Calculated properties

Interstitial Cu (Cu_{i}) in 3C-SiC (+1 charge state, 1 × 10²⁰ defects per cm³, excluding phonon scattering by free carriers) was studied in HSE06 (partly with r2SCAN force constants) + T-matrix and Boltzmann transport (remark: the same calculation in r2SCAN missed its lab check on dopants that give free carriers; the defect's scattering is probably a little low; may not be converged in the phonon mesh), where its phonon thermal conductivity at room temperature including only the defect's force-constant perturbation and not its mass equals 342 W m-1 K-1.
Interstitial Mo (Mo_{i}) in AlN (neutral defects, 1 × 10²⁰ cm⁻³, directionally averaged) was studied in HSE06 (partly with r2SCAN force constants) + T-matrix and Boltzmann transport (remark: the same calculation in r2SCAN missed its lab check; from a small supercell, whose images affect the defect strongly), where its phonon thermal conductivity at room temperature including only the defect's force-constant perturbation and not its mass equals 193 W m-1 K-1.
Within PBEsol (partly with r2SCAN force constants) + T-matrix and Boltzmann transport, Cd on C's site in C in Fd-3m (charge -2, no free-carrier scattering, 1e20 defects/cm³) (remark: the same calculation in r2SCAN missed its lab check on dopants that give free carriers; from a small supercell, whose images affect the defect strongly) is found to have a 300 K lattice thermal conductivity with phonon MFPs boundary-limited to 20 nm of 62.5 W m-1 K-1, a 300 K lattice thermal conductivity with phonon MFPs boundary-limited to 100 nm of 164 W m-1 K-1 and a 300 K lattice thermal conductivity with phonon MFPs boundary-limited to 1000 nm of 293 W m-1 K-1.